Q: What does DFT-r2SCAN give for LiAlGeTe4 (I-4)?
A: The magnetic moment is 0.00 μB per atom.

Task: estimate the DFT-PBEsol result for Pt1 Sb1 Te1 (P2$_1$3, cubic).
Answer: magnetic moment 0.00 μB per atom

Task: estimate the r²SCAN+rVV10 result for rubidium gold iodide (Rb$_5$AuI$_4$) (I4/mmm, tetragonal).
Answer: magnetic moment 0.00 μB per atom

Q: What does DFT-r2SCAN give for NbMo (Cmmm)?
A: The magnetic moment is 0.00 μB per atom.

Task: estimate the DFT-r2SCAN result for MnNi2 (Cmmm) (remark: the magnetic order is undecided).
Answer: magnetic moment 1.62 μB per atom

Q: What does DFT-r2SCAN give for niobium aluminum carbide (Nb$_3$AlC$_2$) (P6$_3$/mmc, hexagonal)?
A: The magnetic moment is 0.00 μB per atom.

Task: estimate the DFT-r2SCAN result for zirconium niobium carbide (ZrNbC$_2$) (I4$_1$/amd, tetragonal).
Answer: magnetic moment 0.00 μB per atom

Task: estimate the DFT-r2SCAN result for Pd$_3$AgBi intermetallic (P2$_1$/m, monoclinic).
Answer: magnetic moment 0.00 μB per atom